DFT results

| Compound | Case | Functional | Shortest bond from adsorbate In to surface Cu [Å] | Shortest bond from adsorbate C to surface Cu [Å] |
|---|---|---|---|---|
| Me3In adsorbed on clean Cu(110) | coverage 0.93 per nm², reacted: split into InCH3 (on Cu) and 2 × CH3 (on Cu), 2 In-C bonds opened | r2SCAN+rVV10 | 2.65 | 2.04 |